Task: estimate the r2SCAN with half a core hole result for an O atom (neighbours Ga at 1.85 Å (which has 4 O), Ga at 1.89 Å (4 O), In at 2.15 Å (6 O); 2.51 Å from the defect) at an O vacancy (charge +2; the missing O was bonded to 2 Ga and 1 Zn; nearest metals Zn at 1.6 Å, Ga at 2.3 Å, Ga at 2.3 Å, Ga at 2.6 Å and Ga at 3.2 Å) in amorphous InGaZnO4 (1 eV broadening, energy scale calibrated to ZnO's measured peak) (remark: such values missed their lab check; a learned potential made the glass).
Answer: oxygen K-edge photoabsorption onset (defined by σ reaching 0.25 Mb) 532.40 eV, intensity-weighted mean energy of the O K-edge absorption (528–548 eV) 538.86 eV, oxygen K-edge absorption peak energy (1st of 2 peaks) 534.9 eV and position of the 2nd of 2 oxygen K-edge absorption peaks 539.9 eV